First-principles data

According to r2SCAN+rVV10, a Pca2_1 Hf₀.₅Zr₀.₅O₂(001) ferroelectric capacitor with Si-terminated CoSi₂(001) electrodes under short-circuit boundary conditions (8 cation planes thick, ordered alloy, fluorite-type CoSi2 strained to fit the film, abrupt single-domain model, polarization counted from cubic fluorite, with 1 O added for each outermost cation at its top interface, polarized toward the top interface, at the interface that the polarization points away from) (remark: not checked against measurements; the electrode is strained by up to 5.1%; an electrode reconstructed) has an areal density of contacts between hafnium in the film and silicon in the electrode of 11.4 per nm², a min. contact length (film Hf to electrode Si) of 3.22 Å and an average Hf(film)–Si(electrode) contact distance of 3.32 Å.